Calculated properties

- slab model of the tetragonal ZrO2 (110) surface (P42/nmc, free-standing, 6 cation layers), indexing cell 3.6 Å × 3.6 Å × 5.2 Å, H2O uptake of 3 per 26 Å² per side: HSE06 on r2SCAN+rVV10 geometries (remark: not checked against measurements; some molecules are loosely bound and turn easily; sensitive to the arrangement of H; the k-mesh can miss a band edge) ionisation energy (mean of both faces) 6.81 eV, electron affinity (mean of both faces) 1.07 eV, theoretical band gap (counting any surface states) 5.74 eV
- freestanding HfO2 membrane with (001) faces and 4 cation layers, derived from the polar oIII polymorph (Pca2_1), c is the polar axis, no adsorbates, in-plane lattice allowed to relax, areas and surface polarity labels refer to the as-cut slab: r2SCAN+rVV10 (remark: not checked against measurements; the film left that phase as it relaxed, and what it became depends on the search; the k-mesh can miss a band edge) ionisation energy (polarization's positive face) 8.45 eV, ionisation energy (polarization's negative face) 8.45 eV, electron affinity (polarization's positive face) 3.50 eV, electron affinity (polarization's negative face) 3.50 eV, theoretical band gap (counting any surface states) 4.94 eV
- freestanding Hf0.5Zr0.5O2 membrane with (101) faces and 8 cation layers, derived from the polar oIII polymorph (Pca2_1), polar axis [001], Hf planes alternating with Zr planes, adsorbed F⁻ (positive face) and H⁺ (negative face), each at a coverage of 1 per 37 Å²: r2SCAN+rVV10 (remark: not checked against measurements; sensitive to the arrangement of H; the k-mesh can miss a band edge) ionisation energy (polarization's positive face) 6.92 eV, ionisation energy (polarization's negative face) 6.08 eV, electron affinity (polarization's positive face) 2.57 eV, electron affinity (polarization's negative face) 1.73 eV, theoretical band gap (counting any surface states) 4.35 eV